Crystal, Case, Theory, Remark, "Electron-impact ionization rate coefficient (Maxwellian electrons, kT = 2 eV) [m³/s]", "Electron-impact ionization rate coefficient (Maxwellian electrons, kT = 3 eV) [m³/s]", "Electron-impact ionization rate coefficient (Maxwellian electrons, kT = 5 eV) [m³/s]", "Electron-impact ionization rate coefficient (Maxwellian electrons, kT = 10 eV) [m³/s]"
gaseous Ni(CO)3(OH2), name: aquatricarbonylnickel, binary-encounter-Bethe (BEB) theory on G0W0 levels//ωB97X-D3(BJ), not checked against measurements, 6e-16, 3.5e-15, 1.9e-14, 9.5e-14
gaseous HfF(NH3), name: amminefluorohafnium, binary-encounter-Bethe (BEB) theory on G0W0 levels//ωB97X-D3(BJ), not checked against measurements, 4e-15, 1.4e-14, 4.5e-14, 1.3e-13
gaseous SiMe3(iPr), name: isopropyltrimethylsilane, binary-encounter-Bethe (BEB) theory on G0W0 levels//ωB97X-D3(BJ), not checked against measurements, 4.3e-16, 4e-15, 2.8e-14, 1.5e-13
gaseous EtNH2, name: ethylamine, binary-encounter-Bethe (BEB) theory on G0W0 levels//ωB97X-D3(BJ), not checked against measurements, 1.7e-16, 1.5e-15, 1e-14, 5.7e-14
gaseous TaF5(CO), name: carbonylpentafluorotantalum, binary-encounter-Bethe (BEB) theory on G0W0 levels//ωB97X-D3(BJ), not checked against measurements, 2.6e-17, 4.9e-16, 6e-15, 5e-14
gaseous GaHEt2, name: diethylhydridogallium, binary-encounter-Bethe (BEB) theory on G0W0 levels//ωB97X-D3(BJ), not checked against measurements, 4e-16, 3.3e-15, 2.2e-14, 1.1e-13
gaseous CrO2HEt, name: ethylhydridodioxochromium, binary-encounter-Bethe (BEB) theory on G0W0 levels//ωB97X-D3(BJ), not checked against measurements, 1.8e-16, 1.8e-15, 1.3e-14, 7.7e-14
gaseous WBr, name: tungsten monobromide, binary-encounter-Bethe (BEB) theory on G0W0 levels//ωB97X-D3(BJ), not checked against measurements, 1e-15, 6e-15, 2.9e-14, 1.1e-13